First-principles data

| crystal | symmetry | case | theory | remark | result |
|---|---|---|---|---|---|
| β-phase Si3N4 (0001) surface with areal densities of 6.0 NH2/nm² and 6.0 NH/nm² | - | band of the Si-N stretch of NH2 bonded to Si (mixed with the motion of the slab's own bonds; one mode per cell) at the reacting site after the step N-H* + SiMe3(NMe2) → N-SiMe2(NMe2)* + CH4, 1.5 nm² surface cell | r2SCAN+rVV10 | the product may have lower forms | average bond length for the stretching mode 1.717 angstrom; interatomic force constant along the bond axis, from the Cartesian Hessian 21.4 eV/Å²; contribution of the assigned motion to the band 50 % |
| Al (aluminium) | Fm-3m, no. 225 | vacancy-mediated jump of one W solute atom into an adjacent vacant Al site, migration path of 2.83 Å, initial-to-final site vector (0, 0.5, 0.5) in crystal coordinates | r2SCAN + a wind-force scattering model | this method missed its lab check | K (= Z*w·ρ, j ∥ jump direction, negative along the electron flow) -1515 micro-ohm cm |
| gaseous InMe(NMe3) | - | name: methyl(trimethylamine)indium | ωB97X-D3(BJ) | - | Hirshfeld atomic charge of In 0.12 e; methyl ligand charge (Hirshfeld) -0.30 e; Hirshfeld charge on the trimethylamine ligand 0.17 e |
| h-BN (monolayer, free-standing), defect: Mo_B | - | - | rev-vdW-DF2 | such values missed their lab check | (1+/0) CTL above the VBM 0.42 eV; vacuum-referenced (+1/0) charge transition level -5.55 eV |
| (101) surface of α-cristobalite SiO2 at a coverage of 4.9 NH2 nm⁻² | - | reaction NH2* + aniline → NHPh* + NH3, surface cell area 1.63 nm², p = 10 Pa | transition-state theory on r2SCAN+rVV10 | not checked against measurements; the slab has a lower form; the surface is metastable, as it has a lower form | −kB d ln k_des/d(1/T) of the gaseous product at 250 °C 0.32 eV; log10 of the prefactor of desorption of the gaseous product in s⁻¹ at 250 °C 15.1; log10[k_des(product) (s⁻¹)] at 250 °C 12.0 |
| one Mo atom filling a monovacancy 5.4 Å beneath the Cu(100) surface | - | - | rev-vdW-DF2 | - | h_Mo above the clean-surface top atomic plane -5.31 angstrom; off-site displacement of Mo 0.05 angstrom; shortest d(Mo–Cu) 2.57 angstrom; atoms-in-molecules (AIM) charge of molybdenum 0.48 e; maximum host-atom displacement 0.13 angstrom |
| third transition state in the aqueous cleavage of the Si-O bond of SiF3-OSi(NH2)3 (a cluster model of silicon oxynitride) by OH⁻ | - | 3 further explicit waters, etchant at 1 mol/L, associative path; at this point: Si-O forms | ωB97M-V/SMD//B3LYP-D4 | - | bond order (Wiberg) of the Si–O linkage to the departing fragment 0.62; q_IAO(central Si) 1.98 e; IAO atomic charge on the departing O atom -1.03 e; bond order (Wiberg) of the nascent Si–O bond 0.07 |
| magnesium rhodium arsenide MgRh6As4 | P-6m2, no. 187 | after r2SCAN structural relaxation | r2SCAN + Boltzmann transport with a constant mean free path | this method missed its lab check; the bands' parts of the mean Hall coefficient nearly cancel, so unequal scattering could change even its sign | ordinary Hall coefficient for B ∥ a and ωcτ ≪ 1 at 295 K (RH < 0 for electrons) 0.101 ×10⁻¹⁰ m³/C; ordinary weak-field Hall coefficient at 295 K with the field along the c axis (negative for electron-like carriers) 9.09 ×10⁻¹⁰ m³/C; ordinary Hall effect (OHE) coefficient averaged over orientations at 295 K (weak field, negative for electrons) 3.10 ×10⁻¹⁰ m³/C |
| aqueous [CrO3F2]²⁻ | - | trigonal bipyramidal, singlet | ωB97M-V/SMD//B3LYP-D4 with no outer waters | - | IAO partial charge of Cr 1.49 e; mean q_IAO per F ligand -0.73 e; average partial charge on an oxo oxygen atom from intrinsic atomic orbital analysis -0.68 e |
| reaction Ti(Cp)* → Ti(cyclo[CCHCHCHCH])* + H* on Al-terminated γ-TiAl(110) | - | - | harmonic transition-state theory on r2SCAN+rVV10//rev-vdW-DF2 | the same calculation in rev-vdW-DF2 missed its lab check on barriers; the energy of spin polarization is rev-vdW-DF2's; the slab's lower magnetic state isn't used | 200 °C forward rate constant, log10(k/s⁻¹) -4.9; 300 °C forward rate constant, log10(k/s⁻¹) -1.9; 400 °C forward rate constant, log10(k/s⁻¹) 0.3 |
| aqueous [Ti(NO2)(OH)3(H2O)] complex | - | distorted octahedral, singlet, ligand bound by 2 O; ligand, in any protonation state: nitrite | ωB97M-V/SMD//B3LYP-D4 with no outer waters | - | E_HOMO -10.474 eV; E_LUMO (possibly a diffuse state) 0.126 eV; solvation energy from a continuum solvent model -102.7 kJ mol⁻¹; molecular electric dipole moment 6.31 D |
| isolated W adatom on Ru(0001) with 25% Ta in the top layer | - | - | RPBE | the same calculation in r2SCAN+rVV10 missed its lab check on metal adatoms; the added element's arrangement is assumed | Eb of the adatom relative to the free atom (negative = bound) -6.773 eV |
| polar orthorhombic (Pca21) Hf0.5Zr0.5O2 with Gd on 6.25% of the cation sites, Si on 3.12% of the cation sites and compensating vacancies on 1.56% of the O sites | - | stress-free, one quasi-random Zr15Hf14Gd2SiO63 cell | r2SCAN+rVV10 | - | effective number of nearest neighbors of Si 4.0; average bond length of Si 1.680 angstrom; effective number of nearest neighbors of O 3.2; average bond length of O 2.107 angstrom |
| amorphous Ga2O3 | - | Ga atom (bonded to 5 O; 3.94 Å from the defect) at interstitial H (charge -1; as a hydroxyl; nearest metals Ga at 2.5 Å, Ga at 2.6 Å, Ga at 2.6 Å, Ga at 2.7 Å and Ga at 3.0 Å) | HSE06 on r2SCAN geometries | such values missed their lab check; a learned potential made the glass; metals trap two of the electrons, and in HSE06 such forms are almost never as stable as charge +1 | quadrupole interaction constant C_Q of the ⁷¹Ga nucleus 15.7 MHz |
| CO/δ-Ni2Si(100), Ni-terminated surface (lattice constants c > a > b) | - | supercell area of 1.05 nm² | rev-vdW-DF2 | not checked against measurements; at best metastable in rev-vdW-DF2; a forced packing, past saturation | coverage-averaged adsorption energy at 15.3/nm², per adsorbate, negative when stable -0.62 eV |
| monoclinic HfO2 | P21/c | N on O's site next to interstitial H, on the O site with 4 Hf neighbours at a mean 2.20 Å, net spin 1 μB at charge -1 and 0 μB at charge -2, in a metastable form at charge -1 | HISS | one charge is never the lowest (negative U); the pair isn't bound at some charges; one vibration describes it poorly; such barriers missed their lab check, and real ones can be far lower | classical activation energy for electron capture at charge -1, from the CC diagram 0.18 eV; Marcus barrier for conduction-band electron capture by the -1 charge state 0.16 eV |